Formula, Theory, Remark, Result
P212121 Rb2S5(001) on I-42d CuInSe2(110), r2SCAN+rVV10, -, interfacial work of separation 0.320 J m-2; minimum interfacial distance 2.63 angstrom; dipole potential step across the interface -1.09 eV
Ga0.5Al0.5Sb/Ga0.1875Al0.8125Sb heterostructure grown on InAs0.9375Sb0.0625(001), HSE06 + SOC, -, CBO (second layer − the first layer) 0.0519 eV; VBO (first layer − the second layer) 0.142 eV; calculated band gap of the first layer 1.19 eV; calculated band gap of the second layer 1.38 eV
zinc selenide (100)/lithium hydride (100), r2SCAN+rVV10, -, interfacial work of separation 0.611 J m-2; minimum interfacial distance 1.73 angstrom; dipole potential step across the interface 1.42 eV
magnesium oxide (110) (rock salt structure)/antimony(0001) interface, r2SCAN+rVV10, this method failed a lab check: a work of adhesion's change between two substrates, interfacial work of separation 0.560 J m-2; adhesion work (no more than twice the surface energy of the metal) 0.557 J m-2; Young–Dupré contact angle 31.4 °
tetrapalladium sulfide (001)/c-BN(100), r2SCAN+rVV10, this method failed a lab check: work of separation, interfacial work of separation 3.63 J m-2
"rubidium oxide (111) on top of antimony selenide (101), lattice match 3", r2SCAN+rVV10 with HSE06 band edges, -, VBO (film − the substrate) 0.580 eV; CBO (film − the substrate) 1.99 eV
boron nitride/W0.75Mo0.25Te2 van der Waals heterostructure, r2SCAN+rVV10, -, interfacial binding energy (E_b) 16.3 meV/Å²; interlayer spacing 3.74 angstrom; interlayer dipole step -0.169 eV
Cmc21 Bi2SiO5(100) on I-42d ZnGeP2(100), r2SCAN+rVV10 with HSE06 band edges, -, VBO (film − the substrate) -2.86 eV; CBO (film − the substrate) -0.989 eV